Simulation summary

- gaseous NbI4: PBE0-D3(BJ) molecular dipole 0.00 D, HOMO eigenvalue -6.05 eV, calculated HOMO–LUMO energy gap 2.16 eV, zero-point energy (ZPE) 7.1 kJ/mol, standard molar entropy at 298 K 435 J/(mol K)
- α-cristobalite SiO$_2$(101) surface with 4.9 single silanol groups per nm², intact adsorbed HCOOH, areal coverage of 0.61 per square nanometer: r2SCAN on r2SCAN+rVV10 geometries ΔE$_{vac}$ (adsorbate-covered minus adsorbate-free surface) -0.19 eV
- appearance of O⁺ from gaseous MoO(OH)$_2$ under electron impact (co-products: Mo(OH)$_2$ + 2 e⁻): ωB97M-V//ωB97X-D3(BJ) (remark: not checked against measurements; a ground state's spin is unsure) minimum energy thermochemically required for the reaction at 0 K 20.42 eV
- amorphous Ga-Zn oxide (Ga:Zn = 1:1), Zn atom (bonded to 5 O at 1.92 to 2.38 Å), defect-free, quenched sample 2: r²SCAN (remark: such values missed their lab check; a learned potential made the glass) QCC C_Q for Zn-67 -25.1 MHz, asymmetry parameter of the nuclear quadrupole interaction 0.85